Simulation summary

Within r2SCAN+rVV10, the removal of one surface atom as GaBr3(g) on GaN(10$\bar{1}$0) terminated by one NH$_2$ per top Ga and one H per top N, after NH$_2$→Br substitution of 6.1 per nm² (surface unit cell of 0.99 nm²) (remark: not checked against measurements; an upper bound) is found to have an E$_{rem}$, lowest value among the sites found, any ligands sourced from the surface of 4.98 eV.
Within rev-vdW-DF2//r2SCAN+rVV10, the removal of one surface atom as RhF3(g) on F/Rh(100) with 13.9 F atoms nm⁻² adsorbed on the originally clean surface (surface unit cell of 1.15 nm²) (remark: not checked against measurements; an upper bound) is found to have an E$_{rem}$, lowest value among the sites found, any ligands sourced from the surface of 3.16 eV.
Within r2SCAN+rVV10, the removal of one surface atom as SiCl3(g) on initially bare 4H-SiC(11-20), after adsorbing 18.6 Cl per nm² (1.07 nm² cell) (remark: not checked against measurements; a rebuilt layer, which a real surface needn't reach; an upper bound) is found to have an E$_{rem}$, lowest value among the sites found, any ligands sourced from the surface of 0.74 eV.
Within r2SCAN+rVV10, the removal of one surface atom as SiI2(g) on H-terminated Si(110) (one H per top Si atom) with 2.4 H per nm² replaced by I (surface unit cell of 1.25 nm²) (remark: not checked against measurements; an upper bound) is found to have an E$_{rem}$, lowest value among the sites found, any ligands sourced from the surface of 5.62 eV.
Within RPBE//r2SCAN+rVV10, the removal of one surface atom as AuH(g) on H/Au(100) with 0.7 H atoms nm⁻² adsorbed on the originally clean surface (surface unit cell of 1.34 nm²) (remark: not checked against measurements; an upper bound) is found to have an E$_{rem}$, lowest value among the sites found, any ligands sourced from the surface of 1.76 eV.
Within RPBE//r2SCAN+rVV10, the removal of one surface atom as LaF3(g) on rearranged form of fluorinated hexagonal La2O3(0001), with F, after replacing 1.7 O per nm² by 2 F each (1.20 nm² cell) (remark: not checked against measurements; an upper bound) is found to have an E$_{rem}$, lowest value among the sites found, any ligands sourced from the surface of 2.40 eV.
The removal of one surface atom as NO(g) on initially bare ZrN(100), after adsorbing 28.6 O per nm² (0.84 nm² cell) was studied in r2SCAN+rVV10 (remark: not checked against measurements; a rebuilt layer, which a real surface needn't reach; an upper bound; its electronic state is in doubt; the slab may be too thin), where its E$_{rem}$, lowest value among the sites found, any ligands sourced from the surface equals 6.13 eV.
Within rev-vdW-DF2//r2SCAN+rVV10, the removal of one surface atom as IrO2(g) on O/Ir(100) with 13.6 O atoms nm⁻² adsorbed on the originally clean surface (surface unit cell of 1.18 nm²) (remark: not checked against measurements; an upper bound) is found to have an E$_{rem}$, lowest value among the sites found, any ligands sourced from the surface of 4.92 eV.
Within RPBE//r2SCAN+rVV10, the removal of one surface atom as SiO(g) on oxygen-modified NiSi(010) (initially bare, 21.3 adsorbed O/nm², Pnma indexing with b as the smallest lattice constant) (surface unit cell of 1.13 nm²) (remark: not checked against measurements; a rebuilt layer, which a real surface needn't reach; an upper bound; the starting surface has a lower form) is found to have an E$_{rem}$, lowest value among the sites found, any ligands sourced from the surface of 5.93 eV.
Within RPBE//r2SCAN+rVV10, the removal of one surface atom as GeI(g) on initially bare Ge(100), with buckled dimers (p(2×2)), after adsorbing 1.6 I per nm² (1.28 nm² cell) (remark: not checked against measurements; an upper bound) is found to have an E$_{rem}$, lowest value among the sites found, any ligands sourced from the surface of 3.12 eV.
The removal of one surface atom as SiS(g) on rearranged form of bare C54-TiSi$_2$(001), after adsorbing 15.3 S per nm² (surface unit cell of 1.57 nm²) was studied in RPBE//r2SCAN+rVV10 (remark: not checked against measurements; a rebuilt layer, which a real surface needn't reach; an upper bound), where its E$_{rem}$, lowest value among the sites found, any ligands sourced from the surface equals 1.94 eV.
The removal of one surface atom as HfF4(g) on F-modified monoclinic HfO$_2$(001) carrying 7.6 bridging F per nm², after each of 0.9 O per nm² was replaced by 2 F (surface unit cell of 1.05 nm²) was studied in r2SCAN+rVV10 (remark: not checked against measurements; a rebuilt layer, which a real surface needn't reach; an upper bound; the starting surface has a lower form), where its E$_{rem}$, lowest value among the sites found, any ligands sourced from the surface equals 5.43 eV.
Within rev-vdW-DF2//r2SCAN+rVV10, the removal of one surface atom as AlCl3(g) on Cl adsorbed on clean AlN(10$\bar{1}$0), coverage 8.6 nm⁻² (surface unit cell of 0.93 nm²) (remark: not checked against measurements; a rebuilt layer, which a real surface needn't reach; an upper bound) is found to have an E$_{rem}$, lowest value among the sites found, any ligands sourced from the surface of 3.31 eV.
Within RPBE//r2SCAN+rVV10, the removal of one surface atom as CO2(g) on diamond(111), with one H on each top C atom, after adsorbing 18.3 O per nm² (surface unit cell of 0.88 nm²) (remark: not checked against measurements; an upper bound) is found to have an E$_{rem}$, lowest value among the sites found, any ligands sourced from the surface of 0.45 eV.
Within r2SCAN+rVV10, the removal of one surface atom as CoCl2(g) on Cl/Co(0001) with 4.8 Cl atoms nm⁻² adsorbed on the originally clean surface (surface unit cell of 0.63 nm²) (remark: not checked against measurements; an upper bound) is found to have an E$_{rem}$, lowest value among the sites found, any ligands sourced from the surface of 5.63 eV.
The removal of one surface atom as GaBr3(g) on Br adsorbed on clean GaAs(110), coverage 5.9 nm⁻² (surface unit cell of 1.35 nm²) was studied in RPBE//r2SCAN+rVV10 (remark: not checked against measurements; a rebuilt layer, which a real surface needn't reach; an upper bound), where its E$_{rem}$, lowest value among the sites found, any ligands sourced from the surface equals 2.39 eV.
Within r2SCAN+rVV10, the removal of one surface atom as Ru(g) on S/Ru(10$\bar{1}$0) with 17.4 S atoms nm⁻² adsorbed on the originally clean surface (surface unit cell of 0.92 nm²) (remark: not checked against measurements; a rebuilt layer, which a real surface needn't reach; an upper bound; r2SCAN+rVV10's magnetism here may be an artefact) is found to have an E$_{rem}$, lowest value among the sites found, any ligands sourced from the surface of 6.93 eV.
The removal of one surface atom as TiBr4(g) on initially clean anatase TiO$_2$(001) after substitution of 5.5 O atoms per nm², each by 2 Br (surface unit cell of 1.28 nm²) was studied in RPBE//r2SCAN+rVV10 (remark: not checked against measurements; a rebuilt layer, which a real surface needn't reach; an upper bound; the starting surface has a lower form), where its E$_{rem}$, lowest value among the sites found, any ligands sourced from the surface equals -0.97 eV.
Within HSE06//r2SCAN+rVV10, the removal of one surface atom as H2O(g) on initially bare α-Al2O3(1-102), after adsorbing 1.6 HF per nm² (1.22 nm² cell) (remark: not checked against measurements; an upper bound) is found to have an E$_{rem}$, lowest value among the sites found, any ligands sourced from the surface of 2.24 eV.
Within rev-vdW-DF2//r2SCAN+rVV10, the removal of one surface atom as NbF3(g) on F/Nb(110) with 13.0 F atoms nm⁻² adsorbed on the originally clean surface (surface unit cell of 0.92 nm²) (remark: not checked against measurements; an upper bound) is found to have an E$_{rem}$, lowest value among the sites found, any ligands sourced from the surface of 7.46 eV.
Within HSE06//r2SCAN+rVV10, the removal of one surface atom as TiBr4(g) on tetragonal SrTiO$_3$(001) (SrO termination), clean at the outset, after O→Br exchange of 5.0 O per nm² with 2 Br per O removed (surface unit cell of 1.21 nm²) (remark: not checked against measurements; a rebuilt layer, which a real surface needn't reach; an upper bound) is found to have an E$_{rem}$, lowest value among the sites found, any ligands sourced from the surface of 5.94 eV.
Within r2SCAN+rVV10, the removal of one surface atom as ZrF4(g) on HF-exposed hydroxylated m-ZrO$_2$(001) (starting surface 7.5 bridging OH/nm², HF uptake 7.5 per nm²) (surface unit cell of 1.07 nm²) (remark: not checked against measurements; a rebuilt layer, which a real surface needn't reach; an upper bound) is found to have an E$_{rem}$, lowest value among the sites found, any ligands sourced from the surface of 5.84 eV.
The removal of one surface atom as TaF(g) on initially bare cubic TaN(100), after adsorbing 15.6 F per nm² (0.77 nm² cell) was studied in rev-vdW-DF2//r2SCAN+rVV10 (remark: not checked against measurements; a rebuilt layer, which a real surface needn't reach; an upper bound; r2SCAN+rVV10's magnetism here may be an artefact; the slab may be too thin; the starting surface has a lower form), where its E$_{rem}$, lowest value among the sites found, any ligands sourced from the surface equals 8.00 eV.
Within r2SCAN+rVV10, the removal of one surface atom as Co(g) on Si–Co–Si-terminated CoSi$_2$(111) dosed from the pristine state to 8.2 adsorbed S per nm² (surface unit cell of 1.10 nm²) (remark: not checked against measurements; a rebuilt layer, which a real surface needn't reach; an upper bound) is found to have an E$_{rem}$, lowest value among the sites found, any ligands sourced from the surface of 5.99 eV.
Within rev-vdW-DF2//r2SCAN+rVV10, the removal of one surface atom as H2S(g) on H-adsorbed monolayer MoS$_2$ at a coverage of 5.7 H nm⁻² (surface unit cell of 1.40 nm²) (remark: not checked against measurements; a rebuilt layer, which a real surface needn't reach; an upper bound; its electronic state is in doubt) is found to have an E$_{rem}$, lowest value among the sites found, any ligands sourced from the surface of 0.38 eV.
Within r2SCAN+rVV10, the removal of one surface atom as Mo(g) on S/Mo(211) with 2.1 S atoms nm⁻² adsorbed on the originally clean surface (surface unit cell of 0.97 nm²) (remark: not checked against measurements; an upper bound; r2SCAN+rVV10's magnetism here may be an artefact) is found to have an E$_{rem}$, lowest value among the sites found, any ligands sourced from the surface of 6.83 eV.
Within RPBE//r2SCAN+rVV10, the removal of one surface atom as H2O(g) on rearranged OH-terminated amorphous Ta$_2$O$_5$ after adsorption of 3.1 HCl/nm² (surface unit cell of 1.27 nm²) (remark: not checked against measurements; an upper bound; one patch of a glass that a learned potential made; the starting surface has a lower form) is found to have an E$_{rem}$, lowest value among the sites found, any ligands sourced from the surface of 0.40 eV.
The removal of one surface atom as PdCl2(g) on Cl/Pd(100) with 9.9 Cl atoms nm⁻² adsorbed on the originally clean surface (surface unit cell of 1.21 nm²) was studied in RPBE//r2SCAN+rVV10 (remark: not checked against measurements; an upper bound; its electronic state is in doubt; r2SCAN+rVV10's magnetism here may be an artefact), where its E$_{rem}$, lowest value among the sites found, any ligands sourced from the surface equals 0.05 eV.
The removal of one surface atom as MgCl2(g) on hydroxylated (111) surface of MgO bearing 13.1 bridging OH groups per nm², following uptake of 6.6 HCl molecules per nm² (surface unit cell of 0.92 nm²) was studied in RPBE//r2SCAN+rVV10 (remark: not checked against measurements; a rebuilt layer, which a real surface needn't reach; an upper bound), where its E$_{rem}$, lowest value among the sites found, any ligands sourced from the surface equals 1.71 eV.
Within rev-vdW-DF2//r2SCAN+rVV10, the removal of one surface atom as Ti(g) on S adsorbed on clean TiN(100), coverage 11.2 nm⁻² (surface unit cell of 0.71 nm²) (remark: not checked against measurements; a rebuilt layer, which a real surface needn't reach; an upper bound) is found to have an E$_{rem}$, lowest value among the sites found, any ligands sourced from the surface of 10.68 eV.
Within RPBE//r2SCAN+rVV10, the removal of one surface atom as WO2Br2(g) on initially clean monoclinic WO$_3$(001) with 0.9 × 10¹⁴ O atoms per cm² replaced, each by 2 Br atoms (surface unit cell of 1.08 nm²) (remark: not checked against measurements; an upper bound) is found to have an E$_{rem}$, lowest value among the sites found, any ligands sourced from the surface of 0.89 eV.
Within rev-vdW-DF2//r2SCAN+rVV10, the removal of one surface atom as Ag(g) on O/Ag(100) with 18.1 O atoms nm⁻² adsorbed on the originally clean surface (surface unit cell of 1.33 nm²) (remark: not checked against measurements; a rebuilt layer, which a real surface needn't reach; an upper bound; the slab may be too thin) is found to have an E$_{rem}$, lowest value among the sites found, any ligands sourced from the surface of 2.71 eV.